hexagonal boron nitride | r2SCAN+rVV10 | density 2.33 g/cm^3 | energy above the convex hull of competing phases -1229 meV atom⁻¹ | cohesive energy 6.96 eV/atom [observed: density = 2.28 g/cm³ (h-BN, 298 K), cohesive energy = 6.6 eV per atom (hexagonal)]
intermetallic Hf₄Mn₂In₅ (Pbam, no. 55) | r²SCAN | density 10.29 g/cm^3 | energy above the convex hull of competing phases 41 meV atom⁻¹ | cohesive energy 4.19 eV/atom | DOS at the Fermi level 0.52 per eV per atom